Computed values

When one N atom replacing one O atom in a-InGaZnO4 (O site, d(O–Ga) = 1.88, 1.96 Å, d(O–Zn) = 2.08 Å and d(O–In) = 2.28 Å in the defect-free cell) is calculated with r2SCAN meta-GGA (remark: a learned potential made the glass; not checked against measurements, and a related check on crystals missed; a single hole may be bound too weakly; one site in one model), the transition level below conduction band (+1/0) is 0.43 eV, the transition level below conduction band (0/-1) is 0.71 eV, the transition level above valence band (+1/0) is 1.06 eV and the transition level above valence band (0/-1) is 0.78 eV.
When bond cleavage in gaseous RuOF2⁻ yielding RuOF⁻ and a neutral F atom is calculated with ωB97M-V//ωB97X-D3(BJ) (remark: not checked against measurements; a ground state's spin is unsure), the dissociation energy at 0 K is 4.84 eV.
When a near-interface H_i at the GaN(0001)/Al2O3 interface (depth 1.3 Å in GaN from interface 1 between Ga-face (0001) GaN and Al2O3, coordinated by 1 N at q = +1, by 1 Ga at q = -1) is calculated with HISS (remark: one site in one model; a metastable level in HSE06; the H stays a proton, with its electrons on the stack's own atoms; its depth differs with its charge; the same calculation in HSE06 missed its lab check), the transition level above valence band of GaN (0/-1) is 2.51 eV.
We ran transition-state theory on rev-vdW-DF2//r²SCAN+rVV10 on the reaction [C6H5S]* + Hf(NMe2)4 → NMe2* + [C6H5S]Hf(NMe2)3 (Hf(NMe2)4 = tetrakis(dimethylamido)hafnium) at a full inhibitor layer of benzenethiol (bound by PhSH + OH* → C6H5S* + H2O; 4.2 per nm²), less one molecule per cell, on amorphous HfO2 with 6.7×10¹⁴ OH/cm² (lateral cell area 1.19 nm², under 10 Pa of gas) (remark: not checked against measurements; from a constrained structure, not a true saddle; one patch of a glass that a learned potential made; the separated products may be too high; the true top may be higher; with estimated vibrations) and found that its log10 of the net rate per site in s⁻¹, ignoring competing reactions (150 °C) is -1.2, its log10 of the net rate per site in s⁻¹, ignoring competing reactions (250 °C) is -2.1 and its log10 of the net rate per site in s⁻¹, ignoring competing reactions (350 °C) is -2.8.
We ran DFT (PBEsol) on monoclinic (P21/c) Hf0.5Zr0.5O2 with Zn on 3.12% of the cation sites and compensating vacancies on 1.56% of the O sites (clamped to the polar phase's (001) plane at 0% biaxial strain, in its own lowest orientation, one quasi-random Zr16Hf15ZnO63 cell) (remark: not checked against measurements) and found that its shortest edge of the pseudocubic cell is 5.033 Å, its middle edge of the pseudocubic cell is 5.236 Å and its longest edge of the pseudocubic cell is 5.279 Å.
We ran HSE06 on r²SCAN+rVV10 geometries on 2H-MoSe2 (space group P63/mmc) with Ta replacing 4.17% of the Mo atoms (6.7×10²⁰ cm⁻³) (layered bulk crystal, periodic neutral dopants, pristine r2SCAN+rVV10 cell, no SOC) (remark: not checked against measurements; the sampled k-points may miss some valleys) and found that its Fermi level below the valence band edge is 0.275 eV and its Fermi level below the conduction band edge is 1.602 eV.
We ran r²SCAN with HSE06 band edges on Nb incorporated on the In sublattice in monoclinic ordered In0.125Al0.875N (space group Cm, no. 8) (alloy with ordered site occupancies) (remark: less sure for a partly filled d or f shell; the host's gap may be too narrow) and found that its transition level above valence band (+2/+1) is 2.94 eV, its transition level below conduction band (+2/+1) is 1.59 eV, its transition level above valence band (+1/0) is 3.67 eV and its transition level below conduction band (+1/0) is 0.86 eV.
We ran LAK + Boltzmann transport with a constant relaxation time on LiIrIn2 (space group Fm-3m) (r2SCAN structure) (remark: the same calculation in r2SCAN missed its lab check on Hall coefficients for a constant mean free path) and found that its ordinary weak-field Hall coefficient at 295 K (negative if electron-like) is 1.31 ×10⁻¹⁰ m³/C.
We ran r²SCAN-D4//ωB97X-D3(BJ) on the electron-induced loss of a singly charged hydrogen cation from gas-phase GeH3F leaving neutral GeH2F and 2 free electrons (remark: not checked against measurements) and found that its thermochemical threshold energy at 0 K is 17.05 eV.
When a free-standing (110) film of 6 cation layers cut from tetragonal (P42/nmc) Hf0.5Zr0.5O2 (indexed on a 3.6 × 3.6 × 5.2 Å cell, Hf and Zr in alternate planes, with 1 HCl taken up on each face per 26 Å² cell) is calculated with r²SCAN+rVV10 (remark: not checked against measurements; it may have no barrier to the lower form; only metastable), the spacing between cation layers 1 and 2 (counted from the surface, mean of both faces) is 2.445 Å, the spacing between cation layers 2 and 3 (counted from the surface, mean of both faces) is 2.596 Å and the spacing between cation layers 3 and 4 (counted from the surface, mean of both faces) is 2.523 Å.
When Ge at a substitutional site in cubic Au (space group Fm-3m, no. 225) is calculated with RPBE + defect scattering theory, the residual resistivity in the dilute limit is 5.80 μΩ cm per at.%.
When the reaction O-H* + GaMe3 → O-GaMe2* + CH4 (first ligand exchange) on hydroxylated β-Ga2O3(010), with 5.8 terminal OH and 5.8 bridging OH per nm² (1.37 nm² cell) is calculated with rev-vdW-DF2//r²SCAN+rVV10 (remark: r2SCAN+rVV10 missed its lab check on barriers), the activation barrier (from the adsorbed state) is 0.74 eV, the transition-state energy (relative to the separated reactants) is -0.13 eV, the reverse barrier (from the adsorbed products) is 1.81 eV and the overall barrier (largest rise from any state to a later one, desorption included) is 0.74 eV.
We ran r2SCAN meta-GGA on a Zn atom (bonded to 5 O at 2.00 to 2.34 Å) in amorphous In-Ga-Zn-O (In:Ga:Zn = 10:1:1) (pristine, quenched model 3) (remark: such values missed their lab check; a learned potential made the glass) and found that its quadrupole coupling C_Q of ⁶⁷Zn is -8.2 MHz and its field-gradient asymmetry η is 0.62.
When an O atom (neighbours Ga at 1.82 Å (which has 4 O), In at 2.14 Å (5 O), In at 2.19 Å (5 O)) in amorphous In-Ga-O with In:Ga = 3:1 (undefected host, quenched structure no. 3, broadening width 1 eV, energies corrected to reproduce the experimental peak in ZnO) is calculated with LAK with a full core hole on r²SCAN geometries (remark: such values missed their lab check; a learned potential made the glass), the onset of the O K-edge absorption (where the cross-section reaches 0.25 Mb) is 531.65 eV, the centroid of the O K-edge absorption (over 528 to 548 eV) is 538.53 eV, the peak energy of the O K-edge absorption (1st of 3 peaks) is 533.8 eV, the peak energy of the O K-edge absorption (2nd of 3 peaks) is 538.1 eV and the peak energy of the O K-edge absorption (3rd of 3 peaks) is 541.0 eV.
We ran transition-state theory on r²SCAN+rVV10 on the reaction nPrCOOH → C4H7O2* + H* (nPrCOOH = butanoic acid) on amorphous Al2O3 with 7.2 OH per nm² (1.11 nm² cell, gas at 10 Pa) (remark: this method missed its lab check on sticking probabilities; one patch of a glass that a learned potential made; other bonds change too; the product can fall back, so it assumes a further step that takes 1 s; the slab has a lower form) and found that its log10 of the net rate per site in s⁻¹, ignoring competing reactions (150 °C) is 1.2, its log10 of the net rate per site in s⁻¹, ignoring competing reactions (250 °C) is 0.6, its log10 of the net rate per site in s⁻¹, ignoring competing reactions (350 °C) is -1.6 and its log10 of the net rate per site in s⁻¹, ignoring competing reactions (450 °C) is -3.4.
When [Zn(C2H8N2)(H2O)4]²⁺ = [Zn(C2H8N2)(OH)(H2O)2]⁺ + H2O + H⁺ (aqueous) (ligand, in any protonation state: ethylenediamine) is calculated with DLPNO-CCSD(T)/CBS//B3LYP-D4 plus ωB97M-V/SMD solvation with no outer waters and a literature proton hydration energy (remark: the same calculation in ωB97M-V/SMD missed its lab check; the method's mean absolute error on like measurements is 4.4 log units), the pKa at 25 °C is 7.0.
When the short-circuited V/PbTiO3/V heterostructure (tetragonal P4mm film, all layers (001)-oriented) (ferroelectric thickness 17 cation layers, PbO terminal planes, bcc vanadium contacts strained to match the film, ideally abrupt interfaces, one domain) is calculated with r²SCAN+rVV10 (remark: not checked against measurements; the electrode is strained by up to 7.9%; carriers spilled into the film in r2SCAN+rVV10, so barriers and fields reflect a pinned band edge, not the interface), the out-of-plane electric field in the film (negative if it opposes the polarization) is 0.3 MV/cm.
When the initial uptake of tetrakis(dimethylamido)hafnium after the inhibitor bis(dimethylamino)dimethylsilane (100 Pa; a full layer wherever it stays) on pristine W(110) against AlN(0001) whose top-layer Al atoms carry NH2 (75%) or NH3 (25%) (p_precursor = 10 Pa) is calculated with transition-state theory on rev-vdW-DF2//r²SCAN+rVV10 (no better than guessing on published processes) (remark: this method missed its lab check on sticking probabilities; first steps on ideal surfaces, not a film's selectivity; this approach missed its lab check on selectivity; uptake on W(110) may be too high), the log10 of the uptake rate on W(110) over that on AlN (150 °C) is -10.4, the log10 of the uptake rate on W(110) over that on AlN (250 °C) is -8.9 and the log10 of the uptake rate on W(110) over that on AlN (350 °C) is -7.9.
We ran transition-state theory on HSE06-D3(BJ)//r²SCAN+rVV10 on Mo(CO)6 adsorbed on a full inhibitor layer of CF3COOH (bound by CF3COOH + NH2* → C2O2F3* + NH3; 3.4 per nm²) on a-Si3N4 slab terminated by NH2 (4.3 nm⁻²) and NH (4.3 nm⁻²) (1.16 nm² periodic slab model) (remark: not checked against measurements; one patch of a glass that a learned potential made; the slab has a lower form; with estimated vibrations) and found that its Arrhenius activation energy of molecular desorption (250 °C) is 0.37 eV, its log10 of the rate constant of molecular desorption in s⁻¹ (150 °C) is 12.0 and its log10 of the rate constant of molecular desorption in s⁻¹ (250 °C) is 12.9.
We ran harmonic transition-state theory on r²SCAN+rVV10//rev-vdW-DF2 on MoO2Cl2* dissociation to MoO2Cl* + Cl* on H/Mo(321) with 10.8 H atoms/nm² (periodic surface cell of 1.11 square nanometres) (remark: the same calculation in rev-vdW-DF2 missed its lab check on clean surfaces' barriers; a pose with a barely broken bond is lower; an adsorbed state may be short-lived; it may split as it lands; the layer rearranges into a higher form than its reference, and a lower one may exist; may be too fast, as any rise to the separated fragments isn't counted) and found that its log10 of the forward rate constant in s⁻¹ (200 °C) is 13.0, its log10 of the forward rate constant in s⁻¹ (300 °C) is 13.1 and its log10 of the forward rate constant in s⁻¹ (400 °C) is 13.1.
When gaseous SnH2(NHMe2) (name: (dimethylamine)dihydridotin) is calculated with ωB97M-V//ωB97X-D3(BJ), the change in the cation's energy on relaxing from the neutral's geometry is -0.54 eV.
We ran harmonic transition-state theory on r²SCAN+rVV10//rev-vdW-DF2 on the reaction CCHC* → CHC* + C* on Si/Ti-terminated C54-TiSi2(131) (axes a < b < c) (remark: the same calculation in rev-vdW-DF2 missed its lab check on barriers; the barrier may be too low, as DFT didn't follow the whole path) and found that its log10 of the forward rate constant in s⁻¹ (200 °C) is -2.1, its log10 of the forward rate constant in s⁻¹ (300 °C) is 0.6 and its log10 of the forward rate constant in s⁻¹ (400 °C) is 2.6.
We ran ωB97M-V//ωB97X-D3(BJ) on gaseous CF3COMe (name: 1,1,1-trifluoroacetone) and found that its C 2p share of the extra electron's orbital in the relaxed anion is 46 %, its O 2p share of the extra electron's orbital in the relaxed anion is 33 %, its H 1s share of the extra electron's orbital in the relaxed anion is 6 %, its F 2p share of the extra electron's orbital in the relaxed anion is 5 %, its share of the extra electron's orbital in the relaxed anion that lies outside the free atoms' occupied shells is 7 % and its root-mean-square radius of the extra electron's orbital in the relaxed anion is 1.6 Å.
When vacancy-compensated antipolar Pbca-Hf0.5Zr0.5O2 (6.25 cation% Y, 3.12 cation% Ge, 1.56% of O sites vacant) (zero pressure, one Zr15Hf14Y2GeO63 SQS) is calculated with DFT-LDA (remark: not checked against measurements), the energy relative to the polar Pca21 phase is -8.8 meV per formula unit.
We ran r²SCAN+rVV10 on antipolar orthorhombic (Pbca) Hf0.5Zr0.5O2 with Gd on 6.25% of the cation sites, Si on 3.12% of the cation sites and compensating vacancies on 1.56% of the O sites (stress-free, one quasi-random Zr15Hf14Gd2SiO63 cell) (remark: not checked against measurements) and found that its shortest edge of the pseudocubic cell is 5.040 Å, its middle edge of the pseudocubic cell is 5.095 Å and its longest edge of the pseudocubic cell is 5.241 Å.
We ran HSE06 hybrid DFT on C at an interstitial site in wurtzite AlN (charge +3, spin 1/2, about C3v symmetry, nucleus: C with 3 N at 1.46 to 1.47 Å and 3 Al at 2.24 to 2.25 Å, part of the defect and with the most spin) (remark: this charge is never the stable one; a lower, rearranged state exists) and found that its isotropic ¹³C hyperfine coupling a is 278 MHz, its axial ¹³C hyperfine coupling b (A∥ = a + 2b) is 57.5 MHz, its net spin on the atom (in its Voronoi cell) is 0.515 electrons, its net s spin on the atom (in its PAW sphere) is 0.046 electrons and its net p spin on the atom (in its PAW sphere) is 0.292 electrons.
We ran scalar-relativistic LDA on an isolated system of one neutral arsenic atom and one neutral tellurium atom (lowest-energy spin-unrestricted solution found) (remark: unlike r2SCAN's) and found that its net number of unpaired spins (0.7 Å apart) is 1.
We ran r²SCAN ΔSCF on Si incorporated on the Zr sublattice in monoclinic ZrO2 (space group P21/c, no. 14) (charge 0, atom: O with 1 Si at 1.64 Å and 2 Zr at 2.18 to 2.23 Å, 1.6 Å from the defect) (remark: such values missed their lab check) and found that its core-level O 1s binding-energy shift (relative to the same site in the perfect crystal) is 1.06 eV, its core-level O 1s binding-energy shift (relative to the mean over O's sites in the perfect crystal) is 0.84 eV, its initial-state part of the O 1s shift (relative to the same site in the perfect crystal) is 0.49 eV and its final-state (screening) part of the O 1s shift (relative to the same site in the perfect crystal) is 0.57 eV.
We ran optB88-vdW//r²SCAN+rVV10 on tris(acetylacetonato)ruthenium adsorbed on a full inhibitor layer of (dimethylamino)trimethylsilane (bound by SiMe3(NMe2) + H* → SiC3H9* + C2H7N; 2.8 per nm²), less one molecule per cell, on amorphous SiO2 with 4.1 OH per nm² (1.45 nm² cell) (remark: not checked against measurements; crowded by its periodic images; one patch of a glass that a learned potential made; the slab has a lower form) and found that its molecular adsorption energy (negative if bound) is -1.18 eV.
When the reaction RuO(dmpd)* → RuO* + dmpd* on Ru(10-15) (dmpd: 2,4-dimethylpentadienyl) is calculated with harmonic transition-state theory on optB88-vdW//rev-vdW-DF2 (remark: the same calculation in rev-vdW-DF2 missed its lab check on barriers), the log10 of the forward rate constant in s⁻¹ (200 °C) is 9.6, the log10 of the forward rate constant in s⁻¹ (300 °C) is 10.2, the log10 of the forward rate constant in s⁻¹ (400 °C) is 10.6 and the log10 of the backward rate constant in s⁻¹ (300 °C, per site at unit coverages) is 3.9.
When the reaction C2H5O* + H2O → EtOH + OH* at a full inhibitor layer of ethanol (bound by EtOH → C2H5O* + ½ H2; 4.7 per nm²) on clean Cu(111) (1.48 nm² periodic slab model) is calculated with r²SCAN+rVV10, the H-O distance at the transition state (a bond that the reaction forms) is 1.09 Å, the O-H distance at the transition state (a bond that the reaction breaks) is 1.34 Å, the O-Cu distance at the transition state (a bond that the reaction breaks, shortest of 3) is 2.03 Å, the O-Cu distance at the transition state (a bond that the reaction breaks, longest of 3) is 3.02 Å, the lower bound on the transition state's imaginary frequency is 70 cm-1 and the zero-point correction to the transition-state energy (relative to the separated reactants) is 0.02 eV.
When Hf silicate Hf-O scission by HF with H3O⁺ (aqueous, cluster model Hf(OH)3-OSi(OH)3) (3 additional explicit water molecules, 1 M preassociated etchant, incoming ligand binds to the metal first) is calculated with ωB97M-V/C-PCM//B3LYP-D4 (remark: this method missed its lab check; includes the metal's uptake of water; the metal may hold too few waters; forms with a further bridge, which can be much lower, were left out), the Gibbs energy of the reactant complex relative to the separated reactants (25 °C) is -101.0 kJ/mol, the Gibbs energy of the first transition state relative to the separated reactants (Hf-F forms, 25 °C) is -74.1 kJ/mol, the Gibbs energy of the first intermediate relative to the separated reactants (with the bond whole and a new group other than water on the metal, 25 °C) is -163.6 kJ/mol, the Gibbs energy of the second transition state relative to the separated reactants (H transfer, 25 °C) is -109.7 kJ/mol, the Gibbs energy of the second intermediate relative to the separated reactants (with the bond whole and a new group other than water on the metal, 25 °C) is -122.0 kJ/mol and the Gibbs energy of the third transition state relative to the separated reactants (Hf-O breaks, 25 °C) is -86.8 kJ/mol.